Cu2InGaS4 [I-4]; PBEsol; computed minimum vertical band gap 0.402 eV
B2NP [R3m], biaxially strained by +1.5% in the (0001) plane; GFN1-xTB (tight binding); computed minimum vertical band gap 1.054 eV
ScGaAl2O6 [R3], +3% biaxial strain in the (0001) plane; PBE; computed minimum vertical band gap 3.544 eV
cubic perovskite AlLaO3, biaxially strained by +3% in the (111) plane; GW (G₀W₀@PBE); computed minimum vertical band gap 4.616 eV; vs expt.: unstrained AlLaO3 (perovskite, R-3c): band gap = 5.6 eV